Calculated properties

We ran GGA-PBEsol on rhombohedral PtNi6 (R-3m) and found that its net magnetic moment μ is 0.6 μ_B/atom.